Simulation summary

[r2SCAN+rVV10//PBE0-D3(BJ)] gas-phase reaction AlH2(CH3) → AlH2 + CH3 (remark: not checked against measurements): enthalpy of reaction at 298 K = 319.1 kJ/mol
[ωB97M-V//PBE0-D3(BJ)] gas-phase reaction cyclo[CH(CH3)CH2CH2CH2CH2CH2] → cyclo[CH(CH3)CH2CH2CHCHCH2] + H2 (remark: not checked against measurements): enthalpy of reaction at 298 K = 123.1 kJ/mol